Calculations on the (001) surface of SnNb2O6 (C2/c) (5.6 Å film) with HSE06 (remark: doubtful: the cells may differ in a second way, such as a distortion that only some of them made, so their differences needn't come from the stated change) yield an ionisation energy of 7.68 eV.